1. Li$_4$H$_{16}$Sb$_3$PC$_4$O$_{12}$ in P1, no. 1: r2SCAN+rVV10 (remark: doubtful: it includes the strain energy of another functional's geometry) formation enthalpy -1.0 eV/atom
2. indium bismuth sulfide (In$_4$BiS$_3$) in I4/mmm, no. 139: r²SCAN formation enthalpy -0.4 eV/atom
3. C$_4$H$_{12}$CuN$_2$O$_6$ in C2/c, no. 15: vdW-DF-cx (remark: doubtful: it includes the strain energy of another functional's geometry) formation enthalpy -0.6 eV/atom
4. NbNi3Ge2 in P63/mmc: r²SCAN formation enthalpy -0.3 eV/atom
5. Cu-In-Sn compound Cu$_8$In$_3$Sn in R3m, no. 160: LDA formation enthalpy 0.0 eV/atom
6. Cd$_3$Se$_2$Te in P3m1, no. 156: SevenNet-0 (machine-learned potential) formation enthalpy -0.6 eV/atom
7. In$_3$As$_2$Sb in P31m, no. 157: PBEsol formation enthalpy -0.1 eV/atom
8. Sc$_5$As$_4$S in I4/mmm, no. 139: PET-OMat-S (machine-learned potential) formation enthalpy -1.5 eV/atom
9. hafnium niobium vanadium nitride (Hf$_2$NbVN$_4$) in P$\bar{1}$, no. 2, 80% unlike-species pairs, P$\bar{1}$ ordering: PBEsol formation enthalpy -1.6 eV/atom
10. Sc$_2$PBi in P6$_3$/mmc, no. 194: HSE06 formation enthalpy -1.3 eV/atom
11. TiTaS2Te2 in P3m1: r2SCAN+D3(BJ) formation enthalpy -1.0 eV/atom
12. Pb$_2$Mg$_2$S$_3$Se in R3m, no. 160: PBEsol formation enthalpy -0.9 eV/atom
13. SnCd5SeTe5 in Pm: r²SCAN formation enthalpy -0.4 eV/atom
14. γ-PbGe$_4$O$_9$: WC formation enthalpy -1.6 eV/atom
15. MgGa2HfO6 in R3: HSE06 (remark: doubtful: it includes the strain energy of another functional's geometry) formation enthalpy -2.6 eV/atom
16. strontium rhodium nickel silicide (Sr$_2$RhNiSi$_2$) in P$\bar{4}$m2, no. 115: AM05 (remark: doubtful: it includes the strain energy of another functional's geometry) formation enthalpy -0.6 eV/atom
17. Mg-Sc-Pt-Ga compound MgScPt$_2$Ga$_2$ in P$\bar{3}$m1, no. 164: RPA@r2SCAN formation enthalpy -0.9 eV/atom
18. AcAuTeO6 in P312: r²SCAN (remark: doubtful: the cells may be in different spin or electronic states, so their differences needn't come from the stated change) formation enthalpy -1.6 eV/atom
19. titanium platinum nickel silicide (Ti$_2$PtNiSi$_2$) in R3m, no. 160: BLYP formation enthalpy -0.8 eV/atom
20. cerium manganese iron germanide (CeMnFeGe$_2$) in I$\bar{4}$m2, no. 119: PBEsol formation enthalpy -0.5 eV/atom
21. Ge2SeTe in Pmn21: PBEsol (remark: doubtful: it includes the strain energy of another functional's geometry) formation enthalpy -0.1 eV/atom
22. LiScNiSi in F-43m: MACE-MPA-0 (machine-learned potential) formation enthalpy -0.6 eV/atom
23. Fe4Ga3Ge in P4/mmm: PBEsol formation enthalpy -0.1 eV/atom
24. TiGeO4 in I-4m2: MS0 formation enthalpy -2.5 eV/atom